First-principles data

Pd5AuP [P4/mmm] was studied in DFT-r2SCAN, where its elastic modulus C33 equals 251.3 GPa, its elastic modulus C44 equals 40.71 GPa, its Poisson's ratio from the Hill-averaged bulk and shear moduli equals 0.373, its polycrystalline longitudinal sound velocity equals 4.541 km s⁻¹, its transverse wave speed c_T in a polycrystalline solid equals 2.041 km s⁻¹ and its Debye temperature Θ_D from the average sound velocity equals 275.6 K.

Within DFT-HSE06, Pb2BO3Br [P321] is found to have an elastic modulus C33 of 36.10 GPa, an elastic modulus C44 of 11.19 GPa, a Poisson's ratio from the Hill-averaged bulk and shear moduli of 0.298, a polycrystalline longitudinal sound velocity of 2.863 km s⁻¹, a transverse wave speed c_T in a polycrystalline solid of 1.537 km s⁻¹ and a Debye temperature Θ_D from the average sound velocity of 184.6 K.

Within DFT-PBEsol, Hf5Se4 [I4/m] is found to have an elastic modulus C33 of 171.0 GPa, an elastic modulus C44 of 70.99 GPa, a Poisson's ratio from the Hill-averaged bulk and shear moduli of 0.270, a polycrystalline longitudinal sound velocity of 3.917 km s⁻¹, a transverse wave speed c_T in a polycrystalline solid of 2.198 km s⁻¹ and a Debye temperature Θ_D from the average sound velocity of 265.9 K.

Within HSE06+D3(BJ), C4Cl3CoO4Pb [R3] is found to have an elastic modulus C33 of 20.00 GPa, an elastic modulus C44 of 3.92 GPa and a Poisson's ratio from the Hill-averaged bulk and shear moduli of 0.300.

Within DFT-PBEsol, TaCu2Al5 [I4/mmm] (at 6 GPa) is found to have an elastic modulus C33 of 155.2 GPa, an elastic modulus C44 of 105.8 GPa, a Poisson's ratio from the Hill-averaged bulk and shear moduli of 0.340, a polycrystalline longitudinal sound velocity of 5.844 km s⁻¹, a transverse wave speed c_T in a polycrystalline solid of 2.880 km s⁻¹ and a Debye temperature Θ_D from the average sound velocity of 402.0 K.

Fe2Al2Si [P-3m1] was studied in DFT-PBEsol, where its elastic modulus C33 equals 319.4 GPa, its elastic modulus C44 equals 90.12 GPa, its Poisson's ratio from the Hill-averaged bulk and shear moduli equals 0.296, its polycrystalline longitudinal sound velocity equals 7.455 km s⁻¹, its transverse wave speed c_T in a polycrystalline solid equals 4.010 km s⁻¹ and its Debye temperature Θ_D from the average sound velocity equals 568.5 K.

Within DFT-r2SCAN, Ru8Ga [I4/mmm] (keeping the Cu8Ga lattice) is found to have an elastic modulus C33 of 811.0 GPa, an elastic modulus C44 of 330.9 GPa, a Poisson's ratio from the Hill-averaged bulk and shear moduli of 0.306, a polycrystalline longitudinal sound velocity of 8.131 km s⁻¹, a transverse wave speed c_T in a polycrystalline solid of 4.297 km s⁻¹ and a Debye temperature Θ_D from the average sound velocity of 629.0 K.

Within DFT-PBEsol, CaCoGe [P4/nmm] (at 6 GPa) is found to have an elastic modulus C33 of 130.9 GPa, an elastic modulus C44 of 41.92 GPa, a Poisson's ratio from the Hill-averaged bulk and shear moduli of 0.281, a polycrystalline longitudinal sound velocity of 5.504 km s⁻¹, a transverse wave speed c_T in a polycrystalline solid of 3.040 km s⁻¹ and a Debye temperature Θ_D from the average sound velocity of 392.7 K.

Within DFT-HSE06, Ta4RhSi [I422] is found to have an elastic modulus C33 of 378.8 GPa, an elastic modulus C44 of 101.5 GPa, a Poisson's ratio from the Hill-averaged bulk and shear moduli of 0.328, a polycrystalline longitudinal sound velocity of 5.015 km s⁻¹, a transverse wave speed c_T in a polycrystalline solid of 2.540 km s⁻¹ and a Debye temperature Θ_D from the average sound velocity of 332.7 K.

Within DFT-PBEsol, AuCo2InSn4 [P-3m1] is found to have an elastic modulus C33 of 166.7 GPa, an elastic modulus C44 of 49.98 GPa, a Poisson's ratio from the Hill-averaged bulk and shear moduli of 0.311, a polycrystalline longitudinal sound velocity of 4.072 km s⁻¹, a transverse wave speed c_T in a polycrystalline solid of 2.131 km s⁻¹ and a Debye temperature Θ_D from the average sound velocity of 261.7 K.

Within N12, LaIr2Zn2 [I4/mmm] is found to have an elastic modulus C33 of 185.9 GPa, an elastic modulus C44 of 18.83 GPa and a Poisson's ratio from the Hill-averaged bulk and shear moduli of 0.403.

RbTlSc2Te4 [P-6m2] was studied in DFT-HSE06, where its elastic modulus C33 equals 61.44 GPa, its elastic modulus C44 equals 19.94 GPa, its Poisson's ratio from the Hill-averaged bulk and shear moduli equals 0.255, its polycrystalline longitudinal sound velocity equals 3.252 km s⁻¹, its transverse wave speed c_T in a polycrystalline solid equals 1.865 km s⁻¹ and its Debye temperature Θ_D from the average sound velocity equals 192.4 K.

Within DFT-r2SCAN, rhombohedral Lu6MoO12 is found to have an elastic modulus C33 of 292.5 GPa, an elastic modulus C44 of 82.48 GPa, a Poisson's ratio from the Hill-averaged bulk and shear moduli of 0.307, a polycrystalline longitudinal sound velocity of 5.332 km s⁻¹, a transverse wave speed c_T in a polycrystalline solid of 2.811 km s⁻¹ and a Debye temperature Θ_D from the average sound velocity of 400.7 K.

Sn2CdS3 [I4/mmm] was studied in DFT (LDA), where its elastic modulus C33 equals 147.9 GPa, its elastic modulus C44 equals 15.14 GPa, its Poisson's ratio from the Hill-averaged bulk and shear moduli equals 0.299, its polycrystalline longitudinal sound velocity equals 4.262 km s⁻¹, its transverse wave speed c_T in a polycrystalline solid equals 2.280 km s⁻¹ and its Debye temperature Θ_D from the average sound velocity equals 270.4 K.

TiPd5Si [P4/mmm] was studied in DFT-r2SCAN, where its elastic modulus C33 equals 287.1 GPa, its elastic modulus C44 equals 79.76 GPa, its Poisson's ratio from the Hill-averaged bulk and shear moduli equals 0.322, its polycrystalline longitudinal sound velocity equals 5.504 km s⁻¹, its transverse wave speed c_T in a polycrystalline solid equals 2.819 km s⁻¹ and its Debye temperature Θ_D from the average sound velocity equals 381.8 K.

Ti3TaIn2C2 [P3m1] was studied in DFT-r2SCAN, where its elastic modulus C33 equals 269.3 GPa, its elastic modulus C44 equals 102.6 GPa, its Poisson's ratio from the Hill-averaged bulk and shear moduli equals 0.212, its polycrystalline longitudinal sound velocity equals 6.080 km s⁻¹, its transverse wave speed c_T in a polycrystalline solid equals 3.675 km s⁻¹ and its Debye temperature Θ_D from the average sound velocity equals 489.5 K.